Simulation summary

MEAM (force field) run on Cu3Au-type PdCu3 (3 1 1) surface, 4.4-Å-thick slab finished: surface formation energy = 1.51 J m⁻²
DFT (r2SCAN) run on PdCuAsO in P4/nmm, (100) surface, 5.8 Å film finished: surface formation energy = 0.78 J m⁻²
DFT (r2SCAN) run on Ti6N2O in P-31m, (10-10) surface, 8.9 Å film finished: surface formation energy = 2.83 J m⁻²
DFT (r2SCAN) run on Pr2NBi (1 0 0) surface in P4/nmm, 4.6-Å-thick slab finished: surface formation energy = 0.64 J m⁻²
hybrid DFT (HSE06) run on Nb2GaC MAX phase (11-20) surface, 7.8-Å-thick slab (remark: doubtful: it includes the strain energy of another functional's geometry) finished: surface formation energy = 2.69 J m⁻²
r2SCAN+SOC run on Pd2AgSb (1 1 0) surface in Fm-3m, 4.6-Å-thick slab finished: surface formation energy = 0.78 J m⁻²
DFT-PBEsol run on LaFeCN in P4/nmm, (100) surface, 5.4 Å film finished: surface formation energy = 1.99 J m⁻²
DFT-PBEsol run on MgCd4Te5 in R3m, (11-20) surface, 6.9 Å film finished: surface formation energy = 0.31 J m⁻²
DFT (r2SCAN) run on Cs2NbCl4I2 (1 0 0) surface in I4/mmm, 15.4-Å-thick slab finished: surface formation energy = 0.10 J m⁻²
optB88-vdW run on PtAgBi2 (10-10) surface in P-3m1, 3.8-Å-thick slab (remark: doubtful: it includes the strain energy of another functional's geometry) finished: surface formation energy = 0.55 J m⁻²
PET-OMAD-S (machine-learned potential) run on YSc2N3 (1 0 0) surface in Pmmn, 6.5-Å-thick slab finished: surface formation energy = 2.39 J m⁻²
hybrid DFT (HSE06) run on Y2InP (11-20) surface in R-3m, 5.8-Å-thick slab (remark: doubtful: it includes the strain energy of another functional's geometry) finished: surface formation energy = 1.22 J m⁻²
TM run on Zn2WMoN4 (11-20) surface in P-6m2, 5.8-Å-thick slab (remark: doubtful: it includes the strain energy of another functional's geometry) finished: surface formation energy = 2.93 J m⁻²
PET-OMAD-S (machine-learned potential) run on Pt3Si in Pnma, (001) surface, 11.0 Å film finished: surface formation energy = 1.93 J m⁻²
r2SCAN+D3(BJ)-ATM+SOC run on Nb2VC2 (0 0 1) surface in C2/m, 16.5-Å-thick slab finished: surface formation energy = 3.01 J m⁻²
BEEF-vdW run on Mg5Ga4Al4 (1 1 0) surface in I4/m, 7.7-Å-thick slab (remark: doubtful: it includes the strain energy of another functional's geometry) finished: surface formation energy = 0.86 J m⁻²
EAM (force field) run on CoCu3 (11-20) surface in P-6m2, 7.5-Å-thick slab finished: surface formation energy = 1.84 J m⁻²
hybrid DFT (HSE06) run on Ti2TaW2Mo4 in C2/m, (001) surface, 13.4 Å film (remark: doubtful: it includes the strain energy of another functional's geometry) finished: surface formation energy = 2.81 J m⁻²
HISS run on Mg4PdZn2 (0001) surface in R-3m, 14.4-Å-thick slab (remark: doubtful: it includes the strain energy of another functional's geometry) finished: surface formation energy = 0.75 J m⁻²
r2SCAN+SOC run on Ba2Cu4Zn5 in C2/m, (001) surface, 18.7 Å film (remark: doubtful: it includes the strain energy of another functional's geometry) finished: surface formation energy = 0.77 J m⁻²
WC run on Au5Cu (10-10) surface in P-62m, 17.0-Å-thick slab (remark: doubtful: it includes the strain energy of another functional's geometry) finished: surface formation energy = 1.19 J m⁻²
DFT (r2SCAN) run on Sc5ZrSb6 (0 1 0) surface in C2/m, 18.4-Å-thick slab finished: surface formation energy = 1.09 J m⁻²
vdW-DF2 run on Mg2Pd4In3 (11-20) surface in P-3m1, 9.1-Å-thick slab (remark: doubtful: it includes the strain energy of another functional's geometry) finished: surface formation energy = 0.41 J m⁻²
DFT-PBEsol run on VAu3 (0 0 1) surface in P4/nmm, 13.3-Å-thick slab finished: surface formation energy = 1.33 J m⁻²